Calculated properties

Compound & System & Functional & Remark & Adsorption energy (negative if bound) [eV] & Adsorption energy using one-half the total energy of free O2 as the zero [eV] \\
\hline
atomic O adsorbed on Ir(111), with a quarter layer of O in fcc hollows (2×2) & at an adsorbate coverage of 0.98 per square nanometre & r2SCAN+rVV10 & not checked against measurements & -4.51 & -1.68 \\